According to LDA (VWN), VWMo2Si8 [P4/mmm] has a density of states within about 0.4 eV of the Fermi energy of 0.240 states/eV per atom. At the DFT (PBEsol) level, Cd6TeS5 [P1] shows a mixing energy relative to CdTe and CdS in the P3121 structure of 22.15 meV per atom. At the WC level, BaLaSi2Zn2 [P-3m1, no. 164] shows a density of states within about 0.2 eV of the Fermi energy of 0.619 states/eV per atom. According to DFT (PBEsol), BiHfZn [I4/mmm, no. 139] has a volume per atom of 21.7 A^3/atom. At the DFT (r2SCAN) level, FrO2Pd [Cmcm, no. 63] shows a crystallographic density Dx of 5.937 g/cm^3, a ⟨dNN⟩ of 2.232 Å, a unit-cell edge length a of 5.444 Å, a b-axis lattice constant of 12.55 Å, a c-axis lattice parameter of 5.921 Å and a mean interatomic distance between palladium and its 4 nearest neighbouring atoms of 1.959 Å. According to hybrid DFT (HSE06), Br3ClGeNa2 [Immm, no. 71] has a volume per atom of 30.9 A^3/atom. According to hybrid DFT (HSE06), CuMoTi2 [Fm-3m, no. 225] (remark: doubtful: it includes the strain energy of another functional's geometry) has a formation energy from the elements of -0.05 eV/atom. According to DFT (PBEsol), Co2Ge2LaSi4Y [Amm2, no. 38] has a density of states within about 0.2 eV of the Fermi energy of 0.327 states/eV per atom, an arithmetic mean of the Voigt and Reuss shear moduli of 70.45 GPa, a Hill-averaged Young's modulus of 177.4 GPa, a Poisson's ratio (Voigt–Reuss–Hill average) of 0.259, a longitudinal acoustic velocity (polycrystalline average) of 5.954 km/s and a vt (polycrystal) of 3.394 km/s.